Calculated properties

| Compound | Symmetry | Method | Average distance from the Sb site to its 5 nearest neighbors [Å] |
|---|---|---|---|
| PbSb2O6 | C2/m | DFT-PBEsol | 2.002 |
| Cu1 In1 Sb1 | P2$_{1}$/m, No. 11 | DFT-PBEsol | 2.798 |
| Ca1 O6 Sb2 | C2/m, No. 12 | DFT-PBEsol | 1.989 |